Calculated properties

compound	system	functional	remark	result
amorphous SiO2 with 4.1 OH per nm²	etch step (*O)3SiF + CF2(g) → (*O)2SiF-CF2-*O (CF2 inserting into the Si-O back bond), at a site with one Si that starts bonded to F at 1.56, O at 1.61, O at 1.62 and O at 1.63 Å, whose 1.61 Å bond breaks, 1.45 nm² cell	rev-vdW-DF2//r²SCAN+rVV10	r2SCAN+rVV10 missed its lab check on barriers; one patch of a glass that a learned potential made; one site of one small amorphous model; the surface is metastable, as it has a lower form	energy barrier from the adsorbed reactants to the transition state 0.50 eV; barrier height relative to the separated reactants 0.12 eV; reverse activation barrier 0.81 eV
clean Si(001)-(2×1) apart from the reaction site	reaction BCl* → B* + Cl* (decomposition of an adsorbed fragment; the group's Cl moves to a surface Si atom that is two bonds from its site) bridging the two atoms of one dimer (Si and Si), lateral cell area of 2.36 nm²	rev-vdW-DF2//r²SCAN+rVV10	r2SCAN+rVV10 missed its lab check on barriers	barrier height 1.07 eV; barrier for the reverse reaction 0.55 eV